At the an optimally tuned hybrid (PBE-based, with a spin-orbit correction) level, olivine-type Ca$_2$GeS$_4$ shows a min. direct gap minus E$_g$ (optimally tuned hybrid DFT) of 0.08 eV.
At the an optimally tuned hybrid (PBE-based, with a spin-orbit correction) level, SrSnGeO$_5$ [C2/c] shows a min. direct gap minus E$_g$ (optimally tuned hybrid DFT) of 0.08 eV.
According to an optimally tuned hybrid (PBE-based, with a spin-orbit correction), baddeleyite-type tantalum oxynitride has a min. direct gap minus E$_g$ (optimally tuned hybrid DFT) of 0.21 eV.
According to an optimally tuned hybrid (PBE-based, with a spin-orbit correction), Lu$_2$MoO$_6$ [C2/c] has a min. direct gap minus E$_g$ (optimally tuned hybrid DFT) of 0.01 eV.
At the an optimally tuned hybrid (PBE-based, with a spin-orbit correction) level, CuScSe$_2$ [C2/m] shows a min. direct gap minus E$_g$ (optimally tuned hybrid DFT) of 0.07 eV.
At the an optimally tuned hybrid (PBE-based) level, Li3AlH6 [R-3] shows a min. direct gap minus E$_g$ (optimally tuned hybrid DFT) of 0.25 eV, a tuned amount of Fock exchange in the short range of 44.2 % and a Wannier spread Ω of the orbital used for tuning of 2.65 Å².
According to an optimally tuned hybrid (PBE-based, with a spin-orbit correction), Cu$_2$BeSiS$_4$ [I-42m] has a min. direct gap minus E$_g$ (optimally tuned hybrid DFT) of 0.13 eV.
According to an optimally tuned hybrid (PBE-based, with a spin-orbit correction), ordered ZnTe$_{0.25}$Se$_{0.75}$ [P-43m] has a min. direct gap minus E$_g$ (optimally tuned hybrid DFT) of 0.00 eV.
At the an optimally tuned hybrid (PBE-based, with a spin-orbit correction) level, HgAs$_2$O$_6$ [P-31m] shows a min. direct gap minus E$_g$ (optimally tuned hybrid DFT) of 0.83 eV.
At the an optimally tuned hybrid (PBE-based, with a spin-orbit correction) level, Cu$_2$CdSiTe$_2$S$_2$ [C2] shows a min. direct gap minus E$_g$ (optimally tuned hybrid DFT) of 0.00 eV.
According to an optimally tuned hybrid (PBE-based, with a spin-orbit correction), AgMg$_2$GaTe$_4$ [I-42m] has a min. direct gap minus E$_g$ (optimally tuned hybrid DFT) of 0.00 eV.
According to an optimally tuned hybrid (PBE-based, with a spin-orbit correction), ordered Hg$_{0.5}$Zn$_{0.5}$S [R3m] has a min. direct gap minus E$_g$ (optimally tuned hybrid DFT) of 0.00 eV.
At the an optimally tuned hybrid (PBE-based, with a spin-orbit correction) level, AgCN [R3m] shows a min. direct gap minus E$_g$ (optimally tuned hybrid DFT) of 0.51 eV.
According to an optimally tuned hybrid (PBE-based, with a spin-orbit correction), AgCdGaTe$_3$ [C222$_1$] has a min. direct gap minus E$_g$ (optimally tuned hybrid DFT) of 0.00 eV.
According to an optimally tuned hybrid (PBE-based, with a spin-orbit correction), CdBeSe$_2$ [I-42d] has a min. direct gap minus E$_g$ (optimally tuned hybrid DFT) of 0.00 eV.
At the an optimally tuned hybrid (PBE-based, with a spin-orbit correction) level, CuZn2AlTe4 [I-42m] shows a min. direct gap minus E$_g$ (optimally tuned hybrid DFT) of 0.00 eV.